First-principles data

monoclinic W2Mo3S6Se4 (Cm, No. 8), ultrathin sheet, 2-layer by optB88-vdW => hole mass (harmonic mean over directions) 1.141 m_e
tetragonal TaAsO5 (P4/n, No. 85) by r²SCAN (remark: doubtful) => hole mass (harmonic mean over directions) 2.918 m_e
tetragonal Nb2Co2SiGe (P-4m2, No. 115) by PBEsol (remark: doubtful) => hole mass (harmonic mean over directions) 0.557 m_e
Sc2GaAlAs4 (Amm2) by LDA => hole mass (harmonic mean over directions) 0.796 m_e, highest zone-centre vibration of the computed cell 333.6 cm⁻¹
monoclinic Mg3SeS2 (Pm, No. 6) by HSE06 => hole mass (harmonic mean over directions) 0.750 m_e, energy of mixing from MgSe and MgS in the R3m structure 7.789 meV/atom
triclinic GaSeTe (P1, No. 1) by PBEsol => hole mass (harmonic mean over directions) 0.232 m_e
monoclinic Ag3Sc2AlO6 (C2/m, No. 12) by r2SCAN+rVV10 (remark: doubtful) => hole mass (harmonic mean over directions) 2.127 m_e
monoclinic Ba2GeO2Te2 (P2_1/m, No. 11) by LDA (remark: doubtful) => hole mass (harmonic mean over directions) 0.731 m_e
trigonal Pb2CdSe2Te (P-3m1, No. 164) by PBEsol => hole mass (harmonic mean over directions) 0.585 m_e, shear modulus (Hill average) 21.90 GPa, Young's modulus (Hill average) 58.10 GPa, elastic constant C11 81.12 GPa, elastic constant C12 42.61 GPa
rhombohedral TaSe2H (R3m, No. 160) by LAK => hole mass (harmonic mean over directions) 0.806 m_e
orthorhombic CsNa2H2F (Immm, No. 71) by PBEsol+D3 => hole mass (harmonic mean over directions) 0.965 m_e
Sc6AlN7 (C2/m) by mBEEF => hole mass (harmonic mean over directions) 0.380 m_e
monoclinic CsHgFCl2 (P2_1/m, No. 11) by LDA (remark: doubtful) => hole mass (harmonic mean over directions) 3.794 m_e
orthorhombic MgCdHgS3 (Imm2, No. 44) by r²SCAN => hole mass (harmonic mean over directions) 0.414 m_e
Mg3Zn3S5Se (Cm) by mTASK => hole mass (harmonic mean over directions) 0.648 m_e
rhombohedral KClF6 (R-3, No. 148) by r²SCAN => hole mass (harmonic mean over directions) 4.090 m_e